Calculated properties

| Crystal | Space group | Case | Method | Result |
|---|---|---|---|---|
| TaNbN2 | Pmm2, orthorhombic | - | PBE | electronic DOS in a window of about ±0.2 eV centered on the Fermi energy 0.058 states/eV per atom |
| MnZnAl4Te8 | C2, monoclinic | +0.5% equibiaxial strain in (001) | PBEsol | unit-cell edge length a 13.53 Å; b-axis length 5.920 Å; unit-cell edge length c 11.72 Å; density 4.910 g/cm3; mean nearest-neighbour distance 2.643 Å; shortest Mn–X distance (X in the first shell) 2.676 Å |